| Compound | Symmetry | Case | Functional | Remark | Work function [eV] |
|---|---|---|---|---|---|
| Zn3WZr4 (110) | P4/mmm | 4.7 Å film | HSEsol | - | 4.01 |
| Pd3Te2 (0001) | R32 | 5.3 Å film | DFT-HSE06 | - | 4.73 |
| SrCa2Zn3 | P4/mmm | (101) surface, 10.5 Å film | mTASK | - | 2.32 |
| NiMoB2 (001) | Pnma | 4.5 Å film | DFT (LDA) | - | 4.91 |
| La2PdNiCu | P21/m | (010) surface, 6.2 Å film | HSEsol | - | 3.08 |
| Ni2Zr2Sb (101) | P4/mbm | 9.6 Å film | AM05 | - | 3.04 |
| Ti2WAl | P4/mmm | (110) surface, 6.8 Å film | DFT-r2SCAN | - | 4.65 |
| BiCuSeTe | - | Se_Cu (q = 0) in a sheet, 32-atom cell | DFT (LDA) | doubtful | 5.00 |
| Sn4S5 (001) | I4/m | 5.5 Å film | DFT-r2SCAN | - | 4.77 |
| Mo5W2 (101) | I4/mmm | 9.3 Å film | DFT-PBEsol | - | 4.02 |
| IrRuO4 (100) | I4_1md | 9.5 Å film | DFT (LDA) | - | 5.77 |
| CoTi4Zr (110) | P4/mmm | 6.3 Å film | DFT-r2SCAN | doubtful | 3.95 |
| NbW2Mo8 | C2/m | (110) surface, 8.3 Å film | DFT-PBEsol | - | 4.22 |
| Fe2CoSe4 (010) | C2/m | 6.9 Å film | BEEF-vdW | - | 5.11 |
| Rh4MoZr5 (101) | P4/mmm | 12.9 Å film | DFT-PBEsol | - | 4.02 |
| ZnRh2Ir (100) | I4/mmm | 5.7 Å film | DFT-PBEsol | - | 5.23 |
| Y5CN4 (11-20) | R-3m | 6.9 Å film | DFT-r2SCAN | - | 2.75 |
| ThN (thorium nitride) | - | thin (001)-oriented layer, about 13 Å thick, with Ti for the outermost Th | HISS | - | 3.27 |
| CuSc2Ge2 (010) | C2/m | 8.1 Å film | DFT-PBEsol | - | 4.02 |
| MoW4Ta2 (010) | Cm | 11.2 Å film | r2SCAN+SOC | - | 4.76 |
| CaSb (10-10) | P6_3/mmc | 16.4 Å film | DFT (LDA) | doubtful | 3.21 |
| Mo2Ti3 | - | thin (0001)-oriented layer, about 9 Å thick ({111} on the underlying cubic axes), with Nb for the outermost Ti | DFT-PBEsol | - | 3.82 |
| Ti2CO | - | thin (110)-oriented layer, about 8 Å thick | DFT-r2SCAN | - | 3.05 |
| LuSn2 | Cmcm | (001) surface, 10.6 Å film | BEEF-vdW | - | 4.09 |